Computed values

We ran HSE06 at r²SCAN's lattice on an Al-on-Ga substitution complexed with an O-site vacancy in IGZO (P2/m) (Ga and Zn ordered in rows, charge +2, C1 symmetry, local vibrational mode: the highest of 4, mainly a stretch of O-Al) (remark: its lab check passed, but had no case like this; the structure may be metastable in r2SCAN) and found that its harmonic wavenumber is 801 cm-1.